DFT results

With harmonic transition-state theory on optB88-vdW//rev-vdW-DF2, we obtain for HCOOH* → HCOO* + H* on Cp-precovered Ru(10-15) (1.8 Cp/nm²) (surface cell area 1.69 nm²) (remark: the same calculation in rev-vdW-DF2 missed its lab check on clean surfaces' barriers; any barrier to entering the layer is left out) a log10 γ (reaction probability per gas-phase collision with the surface, no blocking by the layer, 300 °C) of 0.0.
With harmonic transition-state theory on rev-vdW-DF2, we obtain for HCHO* → CH2* + O* on Mo(110) already carrying 1.8 × 10¹⁴ CH2CHCHCH2/cm² (surface cell area 1.12 nm²) (remark: this method missed its lab check on clean surfaces' barriers; the layer has a lower arrangement that the search missed; any barrier to entering the layer is left out) a log10 γ (reaction probability per gas-phase collision with the surface, no blocking by the layer, 300 °C) of 0.0.
Calculations on the reaction Rh(EtCp)(chd)* → Rh(chd)* + (EtCp)* on Rh(111) precovered with 7.6 O per nm² (1.57 nm² cell, chd: 1,3-cyclohexadiene) with harmonic transition-state theory on optB88-vdW//rev-vdW-DF2 (remark: the same calculation in rev-vdW-DF2 missed its lab check on clean surfaces' barriers; the layer has a lower arrangement that the search missed; counts from the reactant's rearranged layer; the top may be too high, as its layer is in a higher form than the reactant's; the search may have missed a lower arrangement of the layer; any barrier to entering the layer is left out; DFT didn't follow the whole path; may be too fast, as any rise to the separated fragments isn't counted) yield a log10 γ (reaction probability per gas-phase collision with the surface, no blocking by the layer, 300 °C) of -3.5.
With harmonic transition-state theory on rev-vdW-DF2, we obtain for the reaction Ir(EtCp)(CO)2* → Ir(cyclo[C(CHCH3)CHCHCHCH])(CO)2* + H* on Ir(111) precovered with 5.6 CO per nm² (1.61 nm² cell) (remark: this method missed its lab check on clean surfaces' barriers; any barrier to entering the layer is left out; may be too fast, as any rise to the separated fragments isn't counted) a log10 γ (reaction probability per gas-phase collision with the surface, no blocking by the layer, 300 °C) of 0.0.